r²SCAN+U run on CuFeO(PO4) (Pnma) finished: maximum atomic magnetic moment μ_max = 3.95 μ_B, μ_0M_s = 0.00 T, energy of the lowest non-ferromagnetic order relative to the ferromagnetic state = -55 meV per magnetic atom